amorphous InGaO_x (In/Ga = 3/1), In atom (bonded to 5 O; 3.40 Å from the defect) at an O vacancy holding two H (charge +2; as one H on metal and a hydroxyl; the missing O was bonded to 3 In and 1 Ga; nearest metals In at 2.1 Å, Ga at 2.2 Å, In at 2.2 Å, In at 2.5 Å and In at 3.4 Å) by LAK on r²SCAN geometries (remark: such values missed their lab check, which had only other elements; a learned potential made the glass) → quadrupole coupling constant C_Q of ¹¹⁵In 282 MHz
amorphous InGaO_x (In/Ga = 2/1), In atom (bonded to 6 O; 2.78 Å from the defect) at interstitial H (charge -1; as a hydroxyl; nearest metals In at 2.8 Å, In at 2.9 Å, Ga at 2.9 Å, In at 3.0 Å and In at 3.1 Å) by HSE06 on r²SCAN geometries (remark: such values missed their lab check, which had only other elements; a learned potential made the glass; metals trap two of the electrons, and in HSE06 such forms are almost never as stable as charge +1; includes a lasting rearrangement of the glass) → quadrupole coupling constant C_Q of ¹¹⁵In 324 MHz
amorphous multicomponent oxide with In, Ga and Zn cations in a mole ratio of 10:1:1, In atom (bonded to 6 O at 2.14 to 2.31 Å) (the higher in coupling of 2 such), pristine, quenched model 7 by HSE06 on r²SCAN geometries (remark: such values missed their lab check, which had only other elements; a learned potential made the glass) → quadrupole coupling constant C_Q of ¹¹⁵In 260 MHz
amorphous multicomponent oxide with In, Ga and Zn cations in a mole ratio of 1:1:2, In atom (bonded to 6 O; 2.63 Å from the defect) at interstitial H (charge -1; as a hydroxyl; nearest metals Zn at 2.4 Å, In at 2.6 Å, In at 2.7 Å, Ga at 2.9 Å and Zn at 2.9 Å) by r2SCAN meta-GGA (remark: such values missed their lab check, which had only other elements; a learned potential made the glass; it may ionize in a larger cell; metals trap two of the electrons, and in HSE06 such forms are almost never as stable as charge +1; includes a lasting rearrangement of the glass; the sign means little, as η is near 1) → quadrupole coupling constant C_Q of ¹¹⁵In -253 MHz, asymmetry parameter of the nuclear quadrupole interaction 0.90
amorphous multicomponent oxide with In, Ga and Zn cations in a mole ratio of 3:1:1, In atom (bonded to 5 O and 1 H; to 6 O without the defect; 2.37 Å from the defect) at an O vacancy with one H 2.8 Å away (charge -1; as H on metal; the missing O was bonded to 3 In and 1 Ga; the metals nearest to the vacant site are Ga at 1.4 Å, In at 2.0 Å, In at 2.5 Å, In at 3.6 Å and Ga at 3.9 Å) by LAK on r²SCAN geometries (remark: such values missed their lab check, which had only other elements; a learned potential made the glass; metals trap two of the electrons, and in HSE06 such forms are almost never as stable as charge +1) → quadrupole coupling constant C_Q of ¹¹⁵In -227 MHz
amorphous In-Zn oxide (In:Zn = 5:1), In atom (bonded to 6 O; to 5 O without the defect; 3.32 Å from the defect) at an O vacancy holding two H (charge 0; as two H on metals; the missing O was bonded to 3 In; nearest metals In at 2.0 Å, In at 2.1 Å, In at 2.2 Å, In at 3.3 Å and Zn at 3.3 Å) by HSE06 on r²SCAN geometries (remark: such values missed their lab check, which had only other elements; a learned potential made the glass) → quadrupole coupling constant C_Q of ¹¹⁵In -118 MHz
amorphous In-Ga-Zn oxide (In:Ga:Zn = 2:1:3), In atom (bonded to 6 O; 3.73 Å from the defect) at interstitial H (charge +1; as a hydroxyl; nearest metals Ga at 2.4 Å, In at 2.5 Å, Zn at 2.6 Å, Zn at 2.7 Å and In at 3.2 Å) by r2SCAN meta-GGA (remark: such values missed their lab check, which had only other elements; a learned potential made the glass; includes a lasting rearrangement of the glass) → quadrupole coupling constant C_Q of ¹¹⁵In 113 MHz, asymmetry parameter of the nuclear quadrupole interaction 0.44
amorphous InGaO_x (In/Ga = 1/2), In atom (bonded to 5 O; 3.80 Å from the defect) at an O vacancy (charge +2; the missing O was bonded to 1 In and 2 Ga; nearest metals Ga at 2.4 Å, In at 2.5 Å, Ga at 2.5 Å, In at 3.1 Å and Ga at 3.6 Å) by r2SCAN meta-GGA (remark: such values missed their lab check, which had only other elements; a learned potential made the glass; includes a lasting rearrangement of the glass) → quadrupole coupling constant C_Q of ¹¹⁵In -120 MHz, asymmetry parameter of the nuclear quadrupole interaction 0.18
amorphous In-Ga-Zn oxide (In:Ga:Zn = 4:1:1), In atom (bonded to 6 O at 2.07 to 2.61 Å), defect-free, quenched sample 5 by HSE06 on r²SCAN geometries (remark: such values missed their lab check, which had only other elements; a learned potential made the glass) → quadrupole coupling constant C_Q of ¹¹⁵In -222 MHz
amorphous In-Zn oxide (In:Zn = 2:1), In atom (bonded to 5 O; 2.57 Å from the defect) at interstitial H (charge +1; as a hydroxyl; nearest metals Zn at 2.4 Å, In at 2.6 Å, In at 2.8 Å, In at 2.9 Å and In at 3.0 Å) by r2SCAN meta-GGA (remark: such values missed their lab check, which had only other elements; a learned potential made the glass; the structure isn't a minimum in HSE06) → quadrupole coupling constant C_Q of ¹¹⁵In -46 MHz, asymmetry parameter of the nuclear quadrupole interaction 0.80
amorphous In-Ga-Zn oxide (In:Ga:Zn = 2:1:1), In atom (bonded to 6 O; 2.29 Å from the defect) at an O vacancy (charge +2; the missing O was bonded to 1 In and 2 Ga; nearest metals Ga at 1.7 Å, Ga at 2.2 Å, In at 2.3 Å, Zn at 3.1 Å and In at 3.3 Å) by HSE06 on r²SCAN geometries (remark: such values missed their lab check, which had only other elements; a learned potential made the glass; includes a lasting rearrangement of the glass) → quadrupole coupling constant C_Q of ¹¹⁵In 226 MHz
amorphous multicomponent oxide with In, Ga and Zn cations in a mole ratio of 3:2:1, In atom (bonded to 6 O at 2.13 to 2.42 Å), pristine, quenched model 6 by HSE06 on r²SCAN geometries (remark: such values missed their lab check, which had only other elements; a learned potential made the glass) → quadrupole coupling constant C_Q of ¹¹⁵In -113 MHz
In$_{2}$O$_{3}$ (amorphous), In atom (bonded to 6 O; 3.15 Å from the defect) at interstitial H (charge +1; as a hydroxyl; nearest metals In at 2.5 Å, In at 2.6 Å, In at 2.7 Å, In at 2.8 Å and In at 2.9 Å) by HSE06 on r²SCAN geometries (remark: such values missed their lab check, which had only other elements; a learned potential made the glass) → quadrupole coupling constant C_Q of ¹¹⁵In 277 MHz
amorphous In-Zn oxide (In:Zn = 1:2), In atom (bonded to 5 O; 3.38 Å from the defect) at an O vacancy with one H 2.5 Å away (charge -1; as H on metal; the missing O was bonded to 1 In and 3 Zn; the metals nearest to the vacant site are In at 1.6 Å, Zn at 1.8 Å, Zn at 1.8 Å, Zn at 2.1 Å and In at 3.4 Å) by r2SCAN meta-GGA (remark: such values missed their lab check, which had only other elements; a learned potential made the glass; it may ionize in a larger cell; metals trap two of the electrons, and in HSE06 such forms are almost never as stable as charge +1) → quadrupole coupling constant C_Q of ¹¹⁵In -265 MHz, asymmetry parameter of the nuclear quadrupole interaction 0.68
amorphous InZnO_x (In/Zn = 1/3), In atom (bonded to 5 O; 2.95 Å from the defect) at an O vacancy (charge +2; the missing O was bonded to 2 In and 2 Zn; nearest metals Zn at 2.1 Å, Zn at 2.5 Å, In at 2.5 Å, Zn at 2.9 Å and In at 2.9 Å) by LAK on r²SCAN geometries (remark: such values missed their lab check, which had only other elements; a learned potential made the glass; includes a lasting rearrangement of the glass; the sign means little, as η is near 1) → quadrupole coupling constant C_Q of ¹¹⁵In 261 MHz
amorphous InZnO_x (In/Zn = 1/1), In atom (bonded to 6 O at 2.11 to 2.31 Å) (the lower in coupling of 2 such), pristine, quenched model 5 by HSE06 on r²SCAN geometries (remark: such values missed their lab check, which had only other elements; a learned potential made the glass; the sign means little, as η is near 1) → quadrupole coupling constant C_Q of ¹¹⁵In -106 MHz
amorphous multicomponent oxide with In, Ga and Zn cations in a mole ratio of 1:2:1, In atom (bonded to 6 O; 2.70 Å from the defect) at interstitial H (charge -1; as a hydroxyl; nearest metals Zn at 2.3 Å, Ga at 2.6 Å, In at 2.7 Å, In at 2.7 Å and In at 2.8 Å) by r2SCAN meta-GGA (remark: such values missed their lab check, which had only other elements; a learned potential made the glass; metals trap two of the electrons, and in HSE06 such forms are almost never as stable as charge +1; includes a lasting rearrangement of the glass) → quadrupole coupling constant C_Q of ¹¹⁵In 220 MHz, asymmetry parameter of the nuclear quadrupole interaction 0.39
amorphous multicomponent oxide with In, Ga and Zn cations in a mole ratio of 2:3:1, In atom (bonded to 5 O and 1 H; to 6 O without the defect; 2.25 Å from the defect) at an O vacancy holding one H (charge +1; as H on metal; the missing O was bonded to 1 In and 2 Ga; nearest metals Ga at 1.8 Å, In at 2.2 Å, Ga at 2.5 Å, Ga at 3.4 Å and Ga at 3.8 Å) by LAK on r²SCAN geometries (remark: such values missed their lab check, which had only other elements; a learned potential made the glass) → quadrupole coupling constant C_Q of ¹¹⁵In 142 MHz
amorphous multicomponent oxide with In, Ga and Zn cations in a mole ratio of 1:4:1, In atom (bonded to 5 O; 3.96 Å from the defect) at an O vacancy holding one H (charge -1; as H on metal; the missing O was bonded to 1 In and 2 Ga; nearest metals In at 1.8 Å, Ga at 1.8 Å, Ga at 2.4 Å, Ga at 3.2 Å and Ga at 3.3 Å) by LAK on r²SCAN geometries (remark: such values missed their lab check, which had only other elements; a learned potential made the glass; metals trap two of the electrons, and in HSE06 such forms are almost never as stable as charge +1) → quadrupole coupling constant C_Q of ¹¹⁵In -146 MHz
amorphous InGaO_x (In/Ga = 1/1), In atom (bonded to 5 O; 3.62 Å from the defect) at interstitial H (charge +1; as a hydroxyl; nearest metals Ga at 2.4 Å, Ga at 2.5 Å, Ga at 2.5 Å, Ga at 2.6 Å and In at 3.2 Å) by HSE06 on r²SCAN geometries (remark: such values missed their lab check, which had only other elements; a learned potential made the glass) → quadrupole coupling constant C_Q of ¹¹⁵In 186 MHz
InGaZnO$_{4}$ (amorphous), In atom (with a share of the trapped electrons; neighbours O at 2.13, 2.26, 2.32, 2.33 and 2.60 Å; nearest metal In at 2.93 Å; 2.01 Å from the defect) at an O vacancy with one H 4.2 Å away (charge -1; as H on metal; the missing O was bonded to 2 In, 1 Ga and 1 Zn; the metals nearest to the vacant site are In at 1.6 Å, In at 2.0 Å, Zn at 2.2 Å, Ga at 3.3 Å and Ga at 3.4 Å) by HSE06 on r²SCAN geometries (remark: such values missed their lab check, which had only other elements; a learned potential made the glass; metals trap two of the electrons, and in HSE06 such forms are almost never as stable as charge +1) → quadrupole coupling constant C_Q of ¹¹⁵In -290 MHz, asymmetry parameter of the nuclear quadrupole interaction 0.81
amorphous multicomponent oxide with In, Ga and Zn cations in a mole ratio of 5:1:6, In atom (bonded to 6 O; to 5 O without the defect; 3.17 Å from the defect) at an O vacancy (charge +2; the missing O was bonded to 3 In; nearest metals In at 2.1 Å, In at 2.3 Å, In at 2.4 Å, In at 3.0 Å and In at 3.2 Å) by HSE06 on r²SCAN geometries (remark: such values missed their lab check, which had only other elements; a learned potential made the glass) → quadrupole coupling constant C_Q of ¹¹⁵In -208 MHz
amorphous multicomponent oxide with In, Ga and Zn cations in a mole ratio of 5:1:3, In atom (bonded to 6 O; 2.82 Å from the defect) at interstitial H (charge -1; as a hydroxyl; nearest metals Zn at 2.5 Å, Zn at 2.8 Å, In at 2.8 Å, In at 2.8 Å and Zn at 2.8 Å) by LAK on r²SCAN geometries (remark: such values missed their lab check, which had only other elements; a learned potential made the glass; it may ionize in a larger cell; metals trap two of the electrons, and in HSE06 such forms are almost never as stable as charge +1; includes a lasting rearrangement of the glass) → quadrupole coupling constant C_Q of ¹¹⁵In 292 MHz
amorphous multicomponent oxide with In, Ga and Zn cations in a mole ratio of 2:1:2, In atom (with a share of the trapped electrons; neighbours O at 2.08, 2.13, 2.13 and 2.32 Å; H at 2.36 Å; nearest metal Ga at 2.78 Å; 2.23 Å from the defect) at an O vacancy with one H 2.2 Å away (charge -1; as H on metal; the missing O was bonded to 3 In and 1 Ga; the metals nearest to the vacant site are Ga at 1.6 Å, In at 2.2 Å, In at 2.5 Å, In at 2.5 Å and Ga at 3.4 Å) by HSE06 on r²SCAN geometries (remark: such values missed their lab check, which had only other elements; a learned potential made the glass; it may ionize in a larger cell; metals trap two of the electrons, and in HSE06 such forms are almost never as stable as charge +1) → quadrupole coupling constant C_Q of ¹¹⁵In 207 MHz, asymmetry parameter of the nuclear quadrupole interaction 0.64
amorphous InGaO_x (In/Ga = 1/5), In atom (bonded to 6 O; 3.84 Å from the defect) at an O vacancy (charge 0; the missing O was bonded to 1 In and 2 Ga; nearest metals Ga at 1.5 Å, Ga at 1.7 Å, In at 2.2 Å, Ga at 3.5 Å and Ga at 3.6 Å) by HSE06 on r²SCAN geometries (remark: such values missed their lab check, which had only other elements; a learned potential made the glass; the sign means little, as η is near 1) → quadrupole coupling constant C_Q of ¹¹⁵In -258 MHz
amorphous In-Ga-Zn oxide (In:Ga:Zn = 3:1:2), In atom (with a share of the trapped electrons; neighbours O at 2.10, 2.14, 2.21 and 2.22 Å; nearest metal Zn at 3.10 Å; 1.92 Å from the defect) at an O vacancy (charge 0; the missing O was bonded to 3 In; nearest metals In at 1.9 Å, In at 1.9 Å, In at 2.3 Å, Zn at 3.5 Å and Zn at 3.5 Å) by r2SCAN meta-GGA (remark: such values missed their lab check, which had only other elements; a learned potential made the glass) → quadrupole coupling constant C_Q of ¹¹⁵In 140 MHz, asymmetry parameter of the nuclear quadrupole interaction 0.44